{"formula": "BrFMg", "sg": "No. 194", "case": "+1.2% uniaxial strain along [1-100]", "xc": "r²SCAN", "conduction-band effective mass [m_0]": 0.39}
{"formula": "matlockite-type BiBrO", "case": "+1.5% uniaxial strain along [100], other dimensions held", "xc": "optB88-vdW", "conduction-band effective mass [m_0]": 0.36}
{"formula": "SSeW", "sg": "No. 156", "case": "+0.75% uniaxial strain along [11-20]", "xc": "GFN1-xTB (tight binding)", "conduction-band effective mass [m_0]": 0.57}
{"formula": "ordered W0.5Mo0.5Te2", "case": "sheet, +6% uniaxial strain along a shortest lattice vector", "xc": "vdW-DF-cx", "conduction-band effective mass [m_0]": 0.38}